DFT results

GaAl3P2Sb2 (R3m, #160), Te-for-P substitution (Te_{P}) (next to 1 Al and 3 Ga), 12.5% Te
functional: GGA-PBE
lattice parameter along the a axis: 4.212 Å
c-axis lattice parameter: 40.74 Å
average nearest-neighbor distance at the 4-coordinate dopant site: 2.780 Å
volume change per atom: 2.817 %

AuGa, (001) slab, about 13 Å thick, with Sn for the outermost Ga
functional: GGA-PBE
mean density of states in a window of roughly ±0.2 eV centred on EF: 0.436 states/eV per atom

zirconium monosulfide(10-10) surface (P6_3/mmc, #194), 11.6 Å film
functional: PET-OMat-S (machine-learned potential)
surface energy per unit area: 1.00 J/m^2

MnPBr(100) surface (Pca2_1, #29), 8.8 Å film
functional: GGA-PBE
remark: not the ground state
max. atomic spin moment ms: 3.541 Bohr magnetons

Al4SiO8(001) surface (C2/m, #12), 7.4 Å film
functional: LDA
VBM depth below vacuum: 6.95 eV

InAlO3 (Cm, #8), Sn-for-In substitution (Sn_{In}) (4-fold site), 25% Sn
functional: GGA-PBE
remark: doubtful
total spin magnetic moment of the cell: 0.362 Bohr magnetons
max. atomic spin moment ms: 0.105 Bohr magnetons

MgCdSe2 (P3m1), (11-20) surface, 10.7 Å film
functional: GGA-PBEsol
VBM depth below vacuum: 5.92 eV

rock-salt LaS (Fm-3m), (001) surface, 8.7 Å film
functional: GGA-PBEsol
work function: 2.25 eV
measured: LaS (phase not stated): work function = 3.73 eV (1500 K, thermionic emission)

TaNbO5 (Pmc2_1, #26)
functional: PBE0
calculated band gap: 4.98 eV

Mg5Se2Te3 (C2/m, #12), Mn-for-Mg substitution (Mn_{Mg}) (site 3 of 3), 1 in 15
functional: LDA
ΔE_sub: 2.59 eV

HfTiN2BrCl (Pm, #6)
functional: PBE+D3(BJ)
formation energy referenced to the P21/m phases of HfTiN2Cl2 and HfTiN2Br2: 1.583 meV/atom

GeSi5(100) surface (Imm2, #44), 3.9 Å film, hydrogen-capped
functional: GGA-PBEsol
calculated band gap: 2.11 eV